Crystal & Symmetry & Method & Remark & Mixing energy relative to Rb2Sn2O3 and K2Sn2O3 in the R-3m structure [meV per atom] \\
\hline
KRbSn2O3 & R-3m & MACE-MPA-0+D3(BJ) (machine-learned potential) & doubtful: the cell and its end members may not have kept one structure & 2.135 \\